Calculated properties

Compound, Space group, Case, Method, E_vac − E_CBM [eV]
(10-1) Ba6Si2O surface, P21/c, "Ba-terminated, with Ba and Ba beneath, from the bulk band edges", hybrid DFT (HSE06), 1.78
(101) pseudo-scheelite cesium perrhenate surface, -, "O-terminated, with Cs beneath, from the bulk band edges", DFT (r2SCAN), 2.25
(001) MgCd2ZnTe4 surface, I-4, "terminated by Mg (out of MgCd), with 2 Te beneath, from the bulk band edges", hybrid DFT (HSE06), 4.65
(100) tetragonal zinc fluoride surface, -, "F-terminated, with Zn beneath, from the bulk band edges", hybrid DFT (HSE06), 4.38